{"compound": "anatase TiO2(101) fluorinated to 10.3 F per nm²", "system": "reaction TiCl3* + F* + SiCl4(g) → TiCl4* + SiFCl3(g) at a top Ti atom (originally bonded to 4 O and 2 F), 1.16 nm² supercell", "method": "r2SCAN+rVV10", "remark": "not checked against measurements; a state may be metastable", "reaction energy of the ligand's uptake [eV]": -0.22}